DFT results

Compound  Space group  Functional  Remark  E$_{mix}$ (ref. AgInO$_{2}$ and AgGaO$_{2}$, both R$\bar{3}$m) [meV atom⁻¹]
Ag$_{3}$In$_{2}$GaO$_{6}$  C2/m  HSE  doubtful: it includes the strain energy of another functional's geometry  14.09